Computed values

orthorhombic NbCr<sub>2</sub>TiO<sub>8</sub> in Cmmm (using the TiRu<sub>2</sub>NbO<sub>8</sub> cell parameters) was studied in DFT (LDA), where its net magnetization equals 0.42 Bohr magnetons per atom.
cubic LaBaLiTeO<sub>6</sub> in F-43m was studied in DFT-PBEsol (remark: doubtful), where its hole eff. mass (directional harmonic avg.) equals 1.222 m_0.